## Ti2CN [P4/mmm]
LDA results
density of states within about 0.4 eV of the Fermi level: 0.309 states/eV per atom